r2SCAN+rVV10 predicts that Rb2KBi intermetallic (#194) has a Rb 4p orbital occupancy per atom of 6.0, a normalized first moment of the occupied Rb 4p projected density of states about the VBM of -12.31 eV, a K 3p orbital occupancy per atom of 6.0, a normalized first moment of the occupied K 3p projected density of states about the VBM of -14.83 eV, a Bi 6s orbital occupancy per atom of 1.8 and a normalized first moment of the occupied Bi 6s projected density of states about the VBM of -8.96 eV. r2SCAN+rVV10 gives Hg3In2Se6 (mercury indium selenide) (#146) a Hg 5d orbital occupancy per atom of 9.9, a normalized first moment of the occupied Hg 5d projected density of states about the VBM of -6.50 eV, an In 5s orbital occupancy per atom of 1.0, a normalized first moment of the occupied In 5s projected density of states about the VBM of -6.19 eV, an In 5p orbital occupancy per atom of 1.6 and a Se 4p orbital occupancy per atom of 4.7. r2SCAN+U predicts that Ba2CoF6 (barium cobalt fluoride) (#139) has a Ba 5p orbital occupancy per atom of 5.9, a normalized first moment of the occupied Ba 5p projected density of states about the VBM of -10.67 eV, a Co 3d orbital occupancy per atom of 7.2, a normalized first moment of the occupied Co 3d projected density of states about the VBM of -2.19 eV, a F 2p orbital occupancy per atom of 5.8 and a normalized first moment of the occupied F 2p projected density of states about the VBM of -3.43 eV. r2SCAN+rVV10 gives GaPaI6 (gallium protactinium iodide) (#12) an I 5p orbital occupancy per atom of 5.1 and a normalized first moment of the occupied I 5p projected density of states about the VBM of -2.05 eV. r2SCAN+rVV10 predicts that BrCuGa2Se3 (#8) has a Cu 3d orbital occupancy per atom of 9.8, a normalized first moment of the occupied Cu 3d projected density of states about the VBM of -1.76 eV, a Ga 4s orbital occupancy per atom of 1.0, a normalized first moment of the occupied Ga 4s projected density of states about the VBM of -8.17 eV, a Ga 4p orbital occupancy per atom of 1.7 and a Se 4p orbital occupancy per atom of 4.5. r2SCAN+rVV10 gives Cs3Sc3PaSe8 (cesium scandium protactinium selenide) (#166) a Se 4p orbital occupancy per atom of 4.8 and a normalized first moment of the occupied Se 4p projected density of states about the VBM of -3.20 eV. r2SCAN+rVV10 predicts that Na2Sn3I8 (sodium tin iodide) (#12) has a Sn 5s orbital occupancy per atom of 2.0, a normalized first moment of the occupied Sn 5s projected density of states about the VBM of -5.35 eV, a Sn 5p orbital occupancy per atom of 1.7, an I 5p orbital occupancy per atom of 5.4 and a normalized first moment of the occupied I 5p projected density of states about the VBM of -1.97 eV. r2SCAN+U predicts that Mg3O24P6Ti4 (#2) has a Ti 3d orbital occupancy per atom of 2.1, a normalized first moment of the occupied Ti 3d projected density of states about the VBM of -3.34 eV, a P 3p orbital occupancy per atom of 1.0, a normalized first moment of the occupied P 3p projected density of states about the VBM of -7.53 eV, an O 2p orbital occupancy per atom of 5.1 and a normalized first moment of the occupied O 2p projected density of states about the VBM of -5.23 eV. r²SCAN gives Fe6AlSn (P4/mmm) a Sn 5p orbital occupancy per atom of 3.3 and a band center ε_5p − E_F of occupied Sn states of -4.27 eV. r²SCAN predicts that Ca3Rh4Ge4 (calcium rhodium germanide) (#217) has a Rh 4d orbital occupancy per atom of 8.5, a band center ε_4d − E_F of occupied Rh states of -2.91 eV, a Ge 4s orbital occupancy per atom of 1.5, a band center ε_4s − E_F of occupied Ge states of -9.15 eV, a Ge 4p orbital occupancy per atom of 3.1 and a band center ε_4p − E_F of occupied Ge states of -3.28 eV. r²SCAN predicts that Sr2CeOsO6 (strontium cerium osmium oxide) (#14) has a Ce 5d orbital occupancy per atom of 1.6, a normalized first moment of the occupied Ce 5d projected density of states about the VBM of -5.18 eV, a Ce 4f orbital occupancy per atom of 1.0, a normalized first moment of the occupied Ce 4f projected density of states about the VBM of -2.81 eV, an Os 5d orbital occupancy per atom of 5.5 and a normalized first moment of the occupied Os 5d projected density of states about the VBM of -4.31 eV. r2SCAN+rVV10 gives CrUS4 (P2/m) a Cr 3d orbital occupancy per atom of 4.7, a normalized first moment of the occupied Cr 3d projected density of states about the VBM of -2.11 eV, a U 6d orbital occupancy per atom of 2.6, a U 5f orbital occupancy per atom of 2.8, a normalized first moment of the occupied U 5f projected density of states about the VBM of -0.92 eV and a S 3p orbital occupancy per atom of 4.4. r²SCAN predicts that SrBiNbO6 (strontium bismuth niobium oxide) (#163) has an O 2p orbital occupancy per atom of 5.0 and a normalized first moment of the occupied O 2p projected density of states about the VBM of -1.57 eV. r²SCAN gives Ca3GeN3 (#148) a Ge 4s orbital occupancy per atom of 1.1, a normalized first moment of the occupied Ge 4s projected density of states about the VBM of -9.98 eV, a Ge 4p orbital occupancy per atom of 1.6, a normalized first moment of the occupied Ge 4p projected density of states about the VBM of -3.81 eV, a N 2p orbital occupancy per atom of 4.7 and a normalized first moment of the occupied N 2p projected density of states about the VBM of -2.19 eV. r²SCAN predicts that 57R-SiC (R3m) has a Si 3p orbital occupancy per atom of 2.0, a C 2p orbital occupancy per atom of 3.8 and a normalized first moment of the occupied C 2p projected density of states about the VBM of -3.66 eV. r2SCAN+U gives BiTiWO6 (bismuth titanium tungsten oxide) (#5) a W 5d orbital occupancy per atom of 3.2, a normalized first moment of the occupied W 5d projected density of states about the VBM of -5.47 eV, an O 2p orbital occupancy per atom of 4.9 and a normalized first moment of the occupied O 2p projected density of states about the VBM of -4.67 eV. r²SCAN predicts that Ba2Pd6InAs (R-3m) has an In 5p orbital occupancy per atom of 2.3, a band center ε_5p − E_F of occupied In states of -2.30 eV, an As 4s orbital occupancy per atom of 1.5, a band center ε_4s − E_F of occupied As states of -11.92 eV, an As 4p orbital occupancy per atom of 3.8 and a band center ε_4p − E_F of occupied As states of -3.66 eV. r²SCAN predicts that MgZrRhGa (F-43m) has a Zr 4d orbital occupancy per atom of 3.3, a band center ε_4d − E_F of occupied Zr states of -2.21 eV, a Rh 4d orbital occupancy per atom of 8.4, a band center ε_4d − E_F of occupied Rh states of -2.47 eV, a Ga 4s orbital occupancy per atom of 1.3 and a band center ε_4s − E_F of occupied Ga states of -6.84 eV. r²SCAN predicts that SrAl2C2 (strontium aluminum carbide) (#164) has an Al 3p orbital occupancy per atom of 1.7, a C 2p orbital occupancy per atom of 3.9 and a normalized first moment of the occupied C 2p projected density of states about the VBM of -2.25 eV. r2SCAN+rVV10 gives C13H17N5OS2Zn (P-1) a N 2p orbital occupancy per atom of 3.8, a normalized first moment of the occupied N 2p projected density of states about the VBM of -4.12 eV, a H 1s orbital occupancy per atom of 0.7, a normalized first moment of the occupied H 1s projected density of states about the VBM of -5.64 eV, a S 3p orbital occupancy per atom of 4.3 and a normalized first moment of the occupied S 3p projected density of states about the VBM of -1.65 eV. r2SCAN+rVV10 predicts that NdScSb (I4/mmm) has a Nd 5d orbital occupancy per atom of 2.4, a band center ε_5d − E_F of occupied Nd states of -1.74 eV, a Sc 3d orbital occupancy per atom of 1.8, a band center ε_3d − E_F of occupied Sc states of -1.40 eV, a Sb 5s orbital occupancy per atom of 1.5 and a band center ε_5s − E_F of occupied Sb states of -9.83 eV. r²SCAN predicts that Fe5Rh4Ir intermetallic (#123) has a Fe 3d orbital occupancy per atom of 6.4, a band center ε_3d − E_F of occupied Fe states of -4.05 eV, a Rh 4d orbital occupancy per atom of 8.4, a band center ε_4d − E_F of occupied Rh states of -3.36 eV, an Ir 5d orbital occupancy per atom of 8.1 and a band center ε_5d − E_F of occupied Ir states of -3.53 eV. r²SCAN predicts that Cu2Au3Zn4 (C2/m) has a Cu 3d orbital occupancy per atom of 9.8, a band center ε_3d − E_F of occupied Cu states of -3.00 eV, an Au 5d orbital occupancy per atom of 9.8, a band center ε_5d − E_F of occupied Au states of -5.28 eV, a Zn 3d orbital occupancy per atom of 10 and a band center ε_3d − E_F of occupied Zn states of -7.85 eV. r2SCAN+rVV10 predicts that La6PSe5 (C2/m) has a La 5d orbital occupancy per atom of 2.1, a La 4f orbital occupancy per atom of 0.2, a band center ε_4f − E_F of occupied La states of -2.38 eV, a P 3p orbital occupancy per atom of 3.7, a band center ε_3p − E_F of occupied P states of -2.86 eV and a Se 4p orbital occupancy per atom of 4.5. r2SCAN+rVV10 gives CsNaInI3 (cesium sodium indium iodide) (#11) a Cs 5p orbital occupancy per atom of 6.0, a normalized first moment of the occupied Cs 5p projected density of states about the VBM of -8.22 eV, an In 5s orbital occupancy per atom of 1.9, a normalized first moment of the occupied In 5s projected density of states about the VBM of -2.89 eV, an In 5p orbital occupancy per atom of 1.1 and an I 5p orbital occupancy per atom of 5.5. r²SCAN predicts that Y5RhPd2 intermetallic (#55) has an Y 4d orbital occupancy per atom of 1.9, a band center ε_4d − E_F of occupied Y states of -2.05 eV, a Rh 4d orbital occupancy per atom of 8.4, a band center ε_4d − E_F of occupied Rh states of -3.09 eV, a Pd 4d orbital occupancy per atom of 9.3 and a band center ε_4d − E_F of occupied Pd states of -3.47 eV. r²SCAN gives HfZrFeRh intermetallic (#216) a Hf 5d orbital occupancy per atom of 3.0, a band center ε_5d − E_F of occupied Hf states of -2.60 eV, a Zr 4d orbital occupancy per atom of 3.0, a band center ε_4d − E_F of occupied Zr states of -2.60 eV, a Fe 3d orbital occupancy per atom of 6.9 and a band center ε_3d − E_F of occupied Fe states of -1.70 eV. r²SCAN predicts that Fe6GaGe (iron gallium germanide) (#123) has a Fe 3d orbital occupancy per atom of 6.8, a band center ε_3d − E_F of occupied Fe states of -2.67 eV, a Ga 4s orbital occupancy per atom of 1.3, a band center ε_4s − E_F of occupied Ga states of -7.95 eV, a Ga 4p orbital occupancy per atom of 2.9 and a band center ε_4p − E_F of occupied Ga states of -3.97 eV. r²SCAN gives Sm3Ni6Ga2 intermetallic (#229) a Ga 4p orbital occupancy per atom of 2.4 and a band center ε_4p − E_F of occupied Ga states of -3.14 eV. r²SCAN gives BaPtCuGa (R3m) a Ga 4s orbital occupancy per atom of 1.4, a band center ε_4s − E_F of occupied Ga states of -6.93 eV, a Ga 4p orbital occupancy per atom of 2.7 and a band center ε_4p − E_F of occupied Ga states of -3.06 eV. r2SCAN+rVV10 gives C7H13NO8 (#4) a N 2p orbital occupancy per atom of 3.9 and a normalized first moment of the occupied N 2p projected density of states about the VBM of -7.08 eV. r²SCAN gives BiO12P4 (#15) an O 2p orbital occupancy per atom of 5.0 and a normalized first moment of the occupied O 2p projected density of states about the VBM of -3.08 eV.